DFT results

r2SCAN+rVV10 predicts that WN(0001)/InGaO₃(0001) (remark: this method failed a lab check: work of separation) has an interfacial work of separation of 3.29 J/m2.
r2SCAN with HSE06 band edges gives ScB₁₂/α-Ga₂O₃(0001) (remark: this method failed its lab check) an n-type Schottky barrier of 0.09 eV and a p-type Schottky barrier of 4.53 eV.
r2SCAN+rVV10 with HSE06 band edges gives IrAs₃(110)/TiPtGe(110) a valence band offset (IrAs₃ relative to TiPtGe) of 0.78 eV and a conduction band offset (IrAs₃ relative to TiPtGe) of 0.00 eV.
r2SCAN+rVV10 gives Bi₂Ti₄O₁₁(201̄)/Sr₃P₄(010) an interfacial work of separation of 0.91 J/m2, a minimum distance across the interface d_min of 2.31 Å and a dipole potential step across the interface of 0.53 eV.
HSE06 + SOC gives the junction between GaN and AlGaN (Al content 93.75%) grown on GaN(0001) (remark: this method failed a lab check: barrier for holes) a valence band offset (GaN relative to Al₀.₉₃₇₅Ga₀.₀₆₂₅N) of 0.492 eV.
r2SCAN+rVV10 gives Ta₂GaC(0001)/Zr(0001) an interfacial work of separation of 4.54 J/m2, a minimum distance across the interface d_min of 3.04 Å and a contact potential difference of 0.63 eV.
r2SCAN+rVV10 gives SrTiO₃(100)/ZnTe(100) an interfacial work of separation of 0.76 J/m2, a minimum distance across the interface d_min of 1.93 Å and a dipole potential step across the interface of -2.71 eV.
r2SCAN+rVV10 with HSE06 band edges gives BaNb₇O₉(001) deposited on PbF₂(111) (remark: this method failed a lab check: a barrier's change between two metals on one substrate) a p-type Schottky barrier of 4.67 eV.
HSE06 + SOC predicts that the junction between Al₀.₉₃₇₅Ga₀.₀₆₂₅P₀.₈₁₂₅Sb₀.₁₈₇₅ and Hg₀.₁₂₅Zn₀.₈₇₅S₀.₈₇₅Te₀.₁₂₅ grown on GaAs(110) (remark: this method failed a lab check: barrier for electrons) has a conduction band offset (Hg₀.₁₂₅Zn₀.₈₇₅S₀.₈₇₅Te₀.₁₂₅ relative to Al₀.₉₃₇₅Ga₀.₀₆₂₅P₀.₈₁₂₅Sb₀.₁₈₇₅) of -0.228 eV.
r2SCAN+rVV10 with HSE06 band edges predicts that GeSe(001)/Y₂MoO₆(100) has a valence band offset (GeSe relative to Y₂MoO₆) of 2.63 eV and a conduction band offset (GeSe relative to Y₂MoO₆) of 0.63 eV.
r2SCAN+rVV10 gives Ru(101̄1)/4H SiC(112̄0) (remark: this method failed a lab check: work of separation) an interfacial work of separation of 4.33 J/m2.
r²SCAN predicts that RhSi/Si(111), with segregated Ga has an interface energy of 0.88 J/m2.
r2SCAN+rVV10 with HSE06 band edges predicts that Fe₃Si(110) deposited on AgIn₅Se₈(001) (remark: this method failed a lab check: a barrier's change between two metals on one substrate) has an n-type Schottky barrier of 0.50 eV and a p-type Schottky barrier of 0.68 eV.
r2SCAN+rVV10 gives P6/mmm BaAg5(0001) on Fd-3m CoCr2O4(111) a minimum distance across the interface d_min of 2.43 Å and a dipole potential step across the interface of -1.80 eV.
r2SCAN+rVV10 with HSE06 band edges predicts that YPt₃(100) deposited on CoAl₂O₄(100) (remark: this method failed a lab check: a barrier's change between two metals on one substrate) has an n-type Schottky barrier of 3.10 eV and a p-type Schottky barrier of 1.99 eV.
r2SCAN with HSE06 band edges gives YSi/Si(110), with segregated S (remark: this method failed its lab check) an n-type Schottky barrier of 0.54 eV and a p-type Schottky barrier of 0.58 eV.